Crystal & Case & Theory & Remark & Formation energy [eV] \\
\hline
WSeTe & neutral Te-site vacancy in a sheet, 36-atom cell, from the pure elements & r²SCAN & doubtful: it includes the strain energy of another functional's geometry & 1.86 \\